Computed values

When the band of the Si-O stretch of O bonded to Ru and Si (mixed with the motion of the slab's own bonds; one mode per cell) at the reacting site after the step O-H* + RuCp2 → O-Ru(C5H5)* + CpH on low-cristobalite SiO2(101) (single-silanol coverage: 4.9 nm⁻²) (in-plane cell area of 1.6 nm²) is calculated with r2SCAN+rVV10 (remark: the product may have lower forms), the average interatomic distance in the bonds that stretch is 1.592 Å, the Cartesian IFC between the bonded atoms in the bond direction is 31.0 eV/Å² and the contribution of the assigned motion to the band is 70 %.

We ran DFT (PBEsol) on the band of the Ge-Si stretch of SiH3 bonded to Ge (mixed with the motion of the slab's own bonds; one mode per cell) at the reacting site after the step SiH4(g) → SiH3* + H* (at the two atoms of one dimer (bare Si and bare Ge)) on otherwise H-covered Si(001)-2×1 (2.4 nm² cell) (remark: the product may have lower forms) and found that its average interatomic distance in the bonds that stretch is 2.374 Å.